RPBE on r²SCAN geometries run on AuAl2 (Fm-3m), W migration by the vacancy mechanism, on Al's site, paired with a vacancy of Al (remark: not checked against measurements; activation energies built on it missed their lab check) finished: migration barrier (in all three dimensions) = 2.22 eV, top of the highest hop in which the guest moves (above the lowest guest-vacancy pair) = 2.23 eV
hybrid DFT (HSE06) run on diffusion of the O vacancy along the Σ3 (112)[1-10] symmetric tilt grain boundary in rock-salt MgO, charge 0 (remark: the same calculation in r2SCAN missed its lab check) finished: migration barrier (along [1-10]) = 2.79 eV, migration barrier (along [11-1]) = 2.79 eV
RPBE on r²SCAN geometries run on hafnium diboride (HfB₂) (No. 191), interstitial Rh diffusion (remark: not checked against measurements) finished: migration barrier (within the (001) plane) = 3.08 eV, upper bound on the migration barrier (in all three dimensions) = 3.52 eV, energy of the true interstitial above the lowest form, where it takes a host atom's site = 2.73 eV, migration barrier as a true interstitial, never resting on a host atom's site = 0.35 eV
DFT (r2SCAN) run on dimolybdenum carbide (Mo₂C) (No. 60), vanadium diffusing by the vacancy mechanism, on Mo's site, paired with a vacancy of Mo, axes a < c < b (remark: not checked against measurements; a structure wasn't relaxed in its final electronic state; activation energies built on it missed their lab check) finished: migration barrier (along [001]) = 2.51 eV, upper bound on the migration barrier (within the (010) plane) = 2.54 eV, upper bound on the migration barrier (in all three dimensions) = 2.60 eV, top of the highest hop in which the guest moves (above the lowest guest-vacancy pair) = 2.26 eV
PBEsol on r²SCAN geometries run on molybdenum phosphide (MoP) (No. 187), Hf diffusing by the vacancy mechanism, on Mo's site, paired with a vacancy of Mo (remark: not checked against measurements; a structure wasn't relaxed in its final electronic state; a saddle isn't fully relaxed; activation energies built on it missed their lab check) finished: migration barrier (within the (001) plane) = 4.15 eV, upper bound on the migration barrier (in all three dimensions) = 5.67 eV, top of the highest hop in which the guest moves (above the lowest guest-vacancy pair) = 3.27 eV
PBEsol on r²SCAN geometries run on ruthenium monosilicide (RuSi) (No. 221), interstitial Au diffusion (remark: not checked against measurements; sensitive to the numerical settings) finished: migration barrier (in all three dimensions) = 1.11 eV, solution energy at the highest saddle (against bulk Au) = 9.57 eV
optB86b-vdW on r²SCAN geometries run on titanium monosilicide (TiSi) (No. 62), Be diffusing by the vacancy mechanism, on Si's site, paired with a vacancy of Si, axes b < c < a (remark: not checked against measurements; activation energies built on it missed their lab check) finished: migration barrier (along [010]) = 2.61 eV, upper bound on the migration barrier (in all three dimensions) = 3.18 eV, top of the highest hop in which the guest moves (above the lowest guest-vacancy pair) = 1.41 eV
RPBE run on diffusion of the interstitial Al along the Σ5 (310)[001] symmetric tilt grain boundary in rock-salt TiN (remark: not checked against measurements) finished: migration barrier (along [001]) = 3.35 eV, migration barrier (along [1-30]) = 3.21 eV, migration barrier in the easiest direction minus the bulk's = 1.46 eV, migration barrier in the easiest direction minus the bulk's, plus the segregation energy = -4.70 eV